Calculated properties

r2SCAN run on ruthenium (P63/mmc), interstitial N paired with Ti substituting for Ru, 96-site supercell, pair separation 1.98 Å, 4 common host neighbors, N coordinated by 5 Ru finished: nearest N–Ru separation = 2.00 Å